First-principles data

Q: What does r2SCAN give for the point defect Gd_La (site 1 of 2) in α-La2W2O9 (1 in 4)?
A: The net spin moment of the cell is 7 μB and the largest spin moment on one atom is 6.753 μB.

Task: estimate the r²SCAN+D3(BJ) result for Ge substituting for N in Ba2AuN (space group R-3m) (1 in 13).
Answer: net spin moment of the cell 1 μB and largest spin moment on one atom 0.456 μB

Task: estimate the r²SCAN+D3(BJ)-ATM result for the neutral point defect Va_In (site 2 of 3) in In6GaP7 (space group P1, No. 1) (28-atom cell) (remark: doubtful: the moment doesn't fit the electron count, so bands are partly filled on this k-mesh).
Answer: net spin moment of the cell 2.5 μB and largest spin moment on one atom 0.458 μB

Q: What does HSE12 give for the point defect Sb_Se (next to 2 Bi, 1 La and 3 Li) in Li2LaBiSe4 (space group P2/m, No. 10) (1 in 16) (remark: doubtful)?
A: The net spin moment of the cell is 0.500 μB and the largest spin moment on one atom is 0.134 μB.

Q: What does PBEsol give for C substituting for N (site 2 of 8) in InAl3N4 (space group Pm) (1 in 16) (remark: doubtful)?
A: The net spin moment of the cell is 0.333 μB and the largest spin moment on one atom is 0.121 μB.

Task: estimate the PBEsol+SOC result for the point defect Pd_Y in M-yttrium tantalate (1 in 4).
Answer: net spin moment of the cell 0.991 μB, largest spin moment on one atom 0.561 μB and largest orbital moment on one atom, in size 0.059 μB

Q: What does r2SCAN give for Bi substituting for Ca in CaCl2 (space group Pbcn) (1 in 8)?
A: The net spin moment of the cell is 1 μB and the largest spin moment on one atom is 0.438 μB.

Task: estimate the HSE06+D3(BJ) result for the neutral point defect Va_V (site 4 of 4) in MoV4SSe9 (space group R3m, No. 160) (45-atom cell).
Answer: net spin moment of the cell 7 μB and largest spin moment on one atom 1.342 μB